Simulation summary

orthorhombic CaEuPdPtGe₆ (Amm2) by HSEsol → density of states within about 0.4 eV of the Fermi level 0.281 states/eV per atom, spin polarisation near the Fermi level 2.02 %, largest spin moment on one atom 6.942 μB, energy of mixing from Eu2PdPtGe6 and Ca2PdPtGe6 in the Amm2 structure 0.218 meV/atom
Rb2NbF4 (Fmmm) by DFT-PBEsol (remark: doubtful: it relaxed to a cell whose proportions differ from the given one's by over 8%) → density of states within about 0.4 eV of the Fermi level 0.731 states/eV per atom, highest zone-centre vibration of the computed cell 496.1 cm⁻¹
HfTe3 (P21/m) by BEEF-vdW → density of states within about 0.4 eV of the Fermi level 0.320 states/eV per atom
Na2K (P63/mmc) by rev-vdW-DF2 → density of states within about 0.4 eV of the Fermi level 0.559 states/eV per atom
CoNi3Si8 (Pm-3m), -2.25% uniaxial strain along [110], other dimensions held by SCAN → density of states within about 0.4 eV of the Fermi level 0.143 states/eV per atom
monoclinic Ca₃La₃AlGa₂Si₃ (C2) by DFT-r2SCAN → density of states within about 0.4 eV of the Fermi level 0.476 states/eV per atom, highest zone-centre vibration of the computed cell 333.8 cm⁻¹, energy of mixing from CaLaGaSi and CaLaAlSi in the Amm2 structure 1.053 meV/atom
orthorhombic Mg₃Y₆Cu₂Ni (Cmmm), under biaxial strain of +1% in the (010) plane, other dimensions fixed by vdW-DF3-opt2 → density of states within about 0.4 eV of the Fermi level 0.865 states/eV per atom
Ga3N2As (P3m1) by DFT-PBEsol → density of states within about 0.4 eV of the Fermi level 0.144 states/eV per atom
orthorhombic MgCd₂Ir₉ (Imm2) by HSE12 → density of states within about 0.4 eV of the Fermi level 0.376 states/eV per atom, energy of mixing from MgIr3 and CdIr3 in the Imm2 structure -7.084 meV/atom
orthorhombic InS (Cmcm) by HSE12 → density of states within about 0.4 eV of the Fermi level 0.294 states/eV per atom
monoclinic MgScPt (P2₁/m) by rev-vdW-DF2 → density of states within about 0.4 eV of the Fermi level 0.600 states/eV per atom
AlB2-type YB2 (P6/mmm) by rMS-RPBEl → density of states within about 0.4 eV of the Fermi level 0.316 states/eV per atom
tetragonal Ba₄Ga₄AlSi₃ (I4̄2m) by DFT-PBEsol → density of states within about 0.4 eV of the Fermi level 0.496 states/eV per atom, highest zone-centre vibration of the computed cell 267.0 cm⁻¹
trigonal TaWMo₂S₈ (P3m1) by rVV10 → density of states within about 0.4 eV of the Fermi level 0.192 states/eV per atom
trigonal Pb₂SiGeC₂ (P3m1) by rev-vdW-DF2 → density of states within about 0.4 eV of the Fermi level 0.259 states/eV per atom
cubic Mg₃CuO₄ (Pm3̄m) by DFT-r2SCAN → density of states within about 0.4 eV of the Fermi level 0.170 states/eV per atom, highest zone-centre vibration of the computed cell 566.3 cm⁻¹
tetragonal Ba₃Ti₂S₇ (I4/mmm), at p = 0.5 GPa by DFT (LDA) → density of states within about 0.4 eV of the Fermi level 0.270 states/eV per atom
tetragonal Co₂Pt₈ZnCd (I4/mmm), at p = 15 GPa by MVS → density of states within about 0.4 eV of the Fermi level 0.604 states/eV per atom, spin polarisation near the Fermi level -46.15 %, largest spin moment on one atom 2.203 μB
orthorhombic Hf₂NbRh₆Zn₃ (Immm) by DFT-PBEsol → density of states within about 0.4 eV of the Fermi level 0.453 states/eV per atom, shear modulus (Hill average) 51.20 GPa, Young's modulus (Hill average) 142.2 GPa, highest zone-centre vibration of the computed cell 223.2 cm⁻¹, energy of mixing from HfRh2Zn and NbRh2Zn in the Fm-3m structure -4.633 meV/atom, Poisson's ratio (Hill average) 0.388
Lu10CuAu (I4/mmm), +2.4% uniaxial strain along [001] by DFT-HSE06 → density of states within about 0.4 eV of the Fermi level 0.981 states/eV per atom, energy relative to the unstrained cell 2.935 meV/atom, uniaxial stress, positive in tension 1.258 GPa
monoclinic Ca₂ZnCdSi₂ (C2/m) by r²SCAN+D4 → density of states within about 0.4 eV of the Fermi level 0.202 states/eV per atom
rhombohedral CaYIrRh₃ (R3m) by DFT-r2SCAN → density of states within about 0.4 eV of the Fermi level 0.768 states/eV per atom, highest zone-centre vibration of the computed cell 254.8 cm⁻¹, energy of mixing from CaYIr4 and CaYRh4 in the F-43m structure -5.035 meV/atom
orthorhombic ScAgSn (Amm2) by DFT-PBEsol → density of states within about 0.4 eV of the Fermi level 0.584 states/eV per atom, highest zone-centre vibration of the computed cell 224.9 cm⁻¹
RuNi2Al2Ge (I4/mmm) by DFT-PBEsol → density of states within about 0.4 eV of the Fermi level 0.446 states/eV per atom, shear modulus (Hill average) 67.89 GPa, Young's modulus (Hill average) 181.8 GPa, highest zone-centre vibration of the computed cell 368.2 cm⁻¹, Poisson's ratio (Hill average) 0.339, longitudinal speed of sound in a polycrystal 5.997 km/s
tetragonal Zr₂N (P4₂/mnm) by DFT (LDA) → density of states within about 0.4 eV of the Fermi level 0.541 states/eV per atom
monoclinic CuAgGe₄P₆ (Cm) by r²SCAN+D3(BJ) → density of states within about 0.4 eV of the Fermi level 0.104 states/eV per atom
trigonal Sn₇Ge₄Si (P3m1), under biaxial strain of +1.6% in the (0001) plane by DFT-PBEsol → density of states within about 0.4 eV of the Fermi level 0.135 states/eV per atom, energy relative to the unstrained cell 4.547 meV/atom, mean in-plane stress, positive in tension 1.539 GPa
hexagonal TaNb₂N₃ (P6̄2c) by DFT-r2SCAN → density of states within about 0.4 eV of the Fermi level 0.141 states/eV per atom, highest zone-centre vibration of the computed cell 685.9 cm⁻¹, energy of mixing from TaN and NbN in the P-62m structure -4.619 meV/atom
NbS2 (C2/m) by r²SCAN+D3(BJ) → density of states within about 0.4 eV of the Fermi level 0.517 states/eV per atom, highest zone-centre vibration of the computed cell 402.6 cm⁻¹
tetragonal V₂B (I4/mcm) by DFT-HSE06 → density of states within about 0.4 eV of the Fermi level 0.411 states/eV per atom, highest zone-centre vibration of the computed cell 646.8 cm⁻¹
cubic Pd₂ZnAl (Fm3̄m) by DFT-HSE06 → density of states within about 0.4 eV of the Fermi level 0.320 states/eV per atom, highest zone-centre vibration of the computed cell 283.7 cm⁻¹
trigonal Hf₃MoSe₅Te₃ (P3m1) by DFT-HSE06 → density of states within about 0.4 eV of the Fermi level 0.245 states/eV per atom